DFT-HSE06 gives an interstitial N atom (N(i)) in zinc-blende silicon carbide (3C polytype, charge 0, spin 1/2, about C2v symmetry, nucleus: C with 4 Si at 1.90 to 1.92 Å, 3.08 Å from the atom with the most spin, mean of 2 alike) a carbon-13 contact hyperfine coupling of 5.24 MHz, an anisotropic ¹³C HFC A_aniso (A∥ = A_iso + 2A_aniso) of 1.04 MHz, a ∫(ρ↑ − ρ↓) dV over the atom's Voronoi cell of 0.008 electrons, a local s-channel spin population (PAW-sphere projection) of 0.001 electrons and an integrated p spin density inside the atomic PAW sphere of 0.003 electrons.

PBEsol on HSE06 geometries gives the H–vacancy complex (H(i)–v(C)) in diamond (carbon) (charge -1, spin 1, about C3v symmetry, nucleus: C with 4 C at 1.50 to 1.55 Å, 1.5 Å from the atom with the most spin, mean of 6 alike) a carbon-13 contact hyperfine coupling of -4.64 MHz, an anisotropic ¹³C HFC A_aniso (A∥ = A_iso + 2A_aniso) of 1.11 MHz and a ∫(ρ↑ − ρ↓) dV over the atom's Voronoi cell of 0.010 electrons.